Calculated properties

According to r2SCAN, C on Si's site next to Hf on Si's site in α-quartz SiO2 in P3221 (charge 0, C1 symmetry, local vibrational mode: the 5th highest of 5, mostly of atoms other than the defect's C, in a phonon gap) (remark: the structure may be metastable in r2SCAN; may lie within the host's longitudinal optical band) has a fraction of the mode's kinetic energy localized on the defect's C atom of 0.03.

According to r2SCAN, Cl in an interstitial position paired with C at a substitutional site (Clᵢ–C_Si) in Si (silicon) (charge +1, C1 symmetry, local vibrational mode: the highest of 3, mainly a stretch of Si-C) has a fraction of the mode's kinetic energy localized on the defect's C atom of 0.79, a fractional contribution to the mode kinetic energy from a Si neighbour 1.93 Å away from the C of the defect of 0.16 and a tilt of the defect C atom's oscillation direction away from ⟨111⟩ of 25 deg.

According to r2SCAN, H in an interstitial position paired with a substitutional Si impurity at the Hf site (Hᵢ–Si_Hf) in monoclinic hafnium oxide in P2₁/c (charge -1, C1 symmetry, local vibrational mode: the 2nd highest of 6, a bend or wag of H across its bond to Si) has a fraction of the mode's kinetic energy localized on the defect's H atom of 0.53, a fraction of the mode's kinetic energy on one O atom 1.63 Å from the defect Si atom of 0.21, a fraction of the mode's kinetic energy on one O atom 1.64 Å from the defect Si atom of 0.12 and a fraction of the mode's kinetic energy localized on the defect's Si atom of 0.09.

At the r2SCAN level, O in an interstitial position paired with a substitutional O impurity at the C site (Oᵢ–O_C) in 4H-silicon carbide in P6₃mc (4H polytype, charge 0, C1 but nearly Cs symmetry, local vibrational mode: the highest of 3, an asymmetric Si-O-Si stretch) shows a mode kinetic energy fraction on the second of the defect's two O atoms of 0.76, a fractional contribution to the mode kinetic energy from a Si neighbour 1.61 Å away from the O of the defect of 0.09, a fractional contribution to the mode kinetic energy from a Si neighbour 1.62 Å away from the O of the defect of 0.08 and an angle of the mode eigenvector to the crystallographic c axis at the second of the defect's two oxygen atoms of 90 deg.